First-principles data

MACE-MPA-0 (machine-learned potential) gives Ga2Al5As4Sb3 (R3m) a mean atomic volume of 26.0 Å³ per atom.
PET-OMat-S (machine-learned potential) predicts that Sr4Mg2Sb3As (Cm) has a mean atomic volume of 33.4 Å³ per atom.
GGA-PBEsol gives Tl3TeBr (C2/m) ((100) plane strained biaxially by -3%) a mean atomic volume of 33.9 Å³ per atom.
LAK gives Zr2Ti2GeSi (P4mm) ((001) plane strained biaxially by +2%) a mean atomic volume of 19.0 Å³ per atom.
PET-OMat-S+D3(BJ) (machine-learned potential) gives CdBe7S5Se3 (P3m1) a mean atomic volume of 16.2 Å³ per atom.
GGA-PBEsol gives MgZnO2 (R-3m) a mean atomic volume of 9.5 Å³ per atom.
r2SCAN meta-GGA gives Sr2Ag3In (Cm) a mean atomic volume of 26.6 Å³ per atom.
MACE-MPA-0 (machine-learned potential) gives NbGe2 (I4/mmm) a mean atomic volume of 16.7 Å³ per atom.